Formula, Symmetry, Functional, Elastic stiffness constant C11 [GPa], Elastic stiffness constant C12 [GPa], Elastic stiffness constant C13 [GPa], Elastic stiffness constant C33 [GPa], Elastic stiffness constant C44 [GPa], Elastic stiffness constant C66 [GPa]
tetragonal ScTi2Al5, I4/mmm, DFT-r2SCAN, 192, 63.9, 58.1, 196, 95.7, 85.3